DFT results

r2SCAN gives Ba$_2$Mg$_5$Ag$_3$ [No. 72] a Ba 5p PDOS per atom integrated over occupied states of 6.0, an E$_F$-referenced center of mass of the occupied Ba 5p partial DOS of -14.13 eV, an Ag 4d PDOS per atom integrated over occupied states of 9.9 and an E$_F$-referenced center of mass of the occupied Ag 4d partial DOS of -5.14 eV.